Simulation summary

Task: estimate the r²SCAN result for Ti6PdGaN2 [Fm-3m, no. 225] (remark: the magnetic order is undecided).
Answer: max. atomic moment 0.18 Bohr magnetons, saturation magnetic polarisation Js 0.14 T, absolute value of the spin polarization at EF 55 % and energy by which FM order is favored over the best competing order 3 meV per magnetic atom

Q: What does r²SCAN give for SrAu2Zn9 [I41/amd, no. 141]?
A: The total magnetic moment per atom is 0.0 μB per atom.

Task: estimate the r²SCANh result for Sr24W7AsO48 [P-1].
Answer: formation energy per atom -2.9 eV/atom

Task: estimate the HSE result for Rb3NbSe4 [Pnma, no. 62].
Answer: theoretical direct band gap 2.79 eV

Q: What does r²SCAN give for Fe6AlGe [P4/mmm, no. 123]?
A: The max. atomic moment is 2.65 Bohr magnetons, the saturation magnetic polarisation Js is 1.77 T, the absolute value of the spin polarization at EF is 26 % and the energy by which FM order is favored over the best competing order is 114 meV per magnetic atom.

Task: estimate the the study of doping limits (r²SCAN, against HSE06's band edges) result for Cd5Te4S [R3m].
Answer: depth of the n-type pinning level below the bottom of the conduction band -0.623 eV and p-type Fermi level limit above Ev -0.19 eV

Task: estimate the derived from HSE06, and from the study of doping limits (r²SCAN+rVV10, against HSE06's band edges) result for ordered MgTe0.75Se0.25 [P-4m2, no. 115].
Answer: Fermi energy range ΔEF between the two doping limits 3.07 eV

Task: estimate the r²SCAN+rVV10 result for Tl2CdSnTe4 [I-42m, no. 121].
Answer: compression modulus 27 GPa